First-principles data

Ga on Al's site near the interface of amorphous Al2O3 on amorphous InGa3Zn2O8, 0.3 Å into the amorphous Al2O3 from interface 2, at a site bonded to 4 O | HSE06 (remark: one site in one model; a metastable level; involves a charge at which the stack's own anions bond to each other; this method missed its lab check) | (+2/+1) charge transition level above the a-InGa3Zn2O8 VBM: 1.38 eV | energy from the +2/+1 transition level up to the amorphous InGa3Zn2O8 CBM: 1.48 eV | (+2/+1) charge transition level above the a-Al2O3 VBM: 1.01 eV | energy from the +2/+1 transition level up to the amorphous Al2O3 CBM: 4.43 eV